PBE run on high-temperature clinoenstatite (MgSiO3), (001) facet, film thickness 9.9 Å finished: electron affinity = 3.2 eV